compound, space group, system, theory, remark, result
second transition state in the aqueous cleavage of the Sn-O bond of Sn(CH3)(OH)2-OSn(OH)2CH3 (a cluster model of a tin-oxo resist) by H2O2 (keeping its O-O bond), -, "3 further explicit waters, etchant at 1 mol/L, a path on which the metal first binds the new group; at this point: 2 H transfers", B3LYP-D4/C-PCM, -, Sn(central)–O(leaving) bond length 2.055 Å; magnitude of the imaginary wavenumber 880 cm^-1
pyrrole adsorbed on bare RuO2(110), -, "intact molecule, surface coverage 0.85 nm^-2", r2SCAN+rVV10, the slab's magnetism is unchecked; the slab's magnetism is probably much exaggerated, surface deformation energy 2.28 eV; adsorbate deformation energy 3.91 eV; adsorbate-surface interaction energy E_int at the adsorbed geometry -8.21 eV; nonlocal correlation contribution to the adsorption energy (dispersion) -0.57 eV
clean Cu(111), -, "surface Cu atom (bonded to 9 Cu, and to Si of the adsorbate; level with the adsorbate-free surface's top heavy atom) beside reacted SiMeCl3 (split into CH3Cl2Si (on Cu) and Cl (on Cu)), θ = 1.14 nm⁻²", PBEsol ΔSCF on r2SCAN+rVV10 geometries, "its lab check passed, but had no case like this; other products may be lower", Fermi-referenced Cu 2p3/2 XPS binding energy calibrated to a single measured peak 933.24 eV; copper 2p3/2 core-electron binding energy shift (ΔCEBE) from the same level in the substrate 0.42 eV
[Sn(NH2OH)(H2O)5]²⁺(aq), -, "distorted pentagonal pyramidal, singlet, ligand bound by 1 O on N, protonated at amine N; ligand, in any protonation state: hydroxylamine", B3LYP-D4/C-PCM with no outer waters, -, maximum harmonic frequency ω_max 3841 cm^-1
the gas-phase dissociative ionization e⁻ + RhCp(CO)(PF3) → Rh(CO)(PF3)⁺ + Cp + 2 e⁻, -, -, B2GP-PLYP-D3(BJ)//ωB97X-D3(BJ), not checked against measurements, "Eth (thermochemical, 0 K) 11.90 eV"
reaction of surface-bound MoNCl3 with one hydrogen adatom that leaves MoNCl2 and HCl adsorbed on the Mo/N-terminated (001) face of beta-phase Mo2N, -, -, rev-vdW-DF2, this method puts whole depositions too far uphill, reaction energy for separately adsorbed reactants and products 2.15 eV
alpha-Al2O3, R-3c, "interstitial N, charge +3, atom: O with 1 N at 1.43 Å and 2 Al at 1.94 to 1.97 Å, 1.4 Å from the defect", DFT-r2SCAN, "metastable, as the same atoms form a lower defect", ground-state q_Bader(O) -1.03 e; Bader charge difference Δq of O (defective minus pristine crystal) 0.64 e
Sb on In's site beside a vacancy of Se in free-standing monolayer InSe, -, -, DFT-HSE06, "such sites, shapes and spins missed their lab check", total magnetic moment (spin only) in charge state -2 0.0 μB; nearest-neighbor Sb–In distance in charge state -2 2.84 Å; Bader charge of Sb for the defect in charge state -2 -0.17 e
a-InGaZnO (In:Ga:Zn = 2:1:1), -, "O atom (neighbours Ga at 1.80 Å (which has 4 O), Zn at 1.96 Å (4 O), In at 2.12 Å (6 O); 3.21 Å from the defect) at interstitial H (charge -1; as H on metal; nearest metals Zn at 1.6 Å, In at 1.8 Å, In at 3.2 Å, In at 3.4 Å and Ga at 3.5 Å)", HSE06 on r2SCAN geometries, such values missed their lab check; a learned potential made the glass; usually not the lowest form at this charge; includes a lasting rearrangement of the glass, C_Q(¹⁷O) 4.85 MHz; quadrupolar asymmetry parameter ηQ 0.74
rutile TiO2, -, "(001) film strained 25% of the way to the lattice of IrO2, space group P42/mnm, the ideal rutile cell's axes a ≤ b, single domain at 0 K and fixed strain", r2SCAN+rVV10 with PBEsol's Born charges and ε∞, this method missed its lab check; undoped rutile TiO2 comes out much too soft, through-thickness large-signal dielectric constant κ for a ±1 MV/cm field swing 278; out-of-plane induced polarization at 1 MV/cm 24.54 μC/cm²; capacitive energy density at 1 MV/cm (E ⊥ film plane) 10.90 J/cm³
oxygen interstitial close to the amorphous HfO2/amorphous InGaZn4O7 interface, -, "3.3 Å into the amorphous InGaZn4O7 from interface 1, bonded to 1 O + 2 Zn at charge 0, bonded to 1 Hf + 3 Zn at charge -2", DFT-r2SCAN, one site in one model; includes a wider rearrangement of the stack; the defect moves or rebonds away from this site; not converged with the cell's size; its depth differs with its charge; the same calculation in HSE06 missed its lab check, "disproportionation energy U_eff for 2 D^q → D^(q+1) + D^(q−1), q = -1 -0.05 eV"
gas-phase reaction ZrH4 + NH3 → ZrH3(NH2) + H2, -, -, transition-state theory on ωB97M(2)//PBE0-D3(BJ), not checked against measurements; the reactants first form a complex; the barrier from the reactants' complex may be much higher, "log10(k′/s⁻¹), with k′ the pseudo-first-order rate constant at 100 Pa co-reactant and 200 °C 6.4; log10(k′/s⁻¹), with k′ the pseudo-first-order rate constant at 100 Pa co-reactant and 300 °C 6.0; log10(k′/s⁻¹), with k′ the pseudo-first-order rate constant at 100 Pa co-reactant and 400 °C 5.8"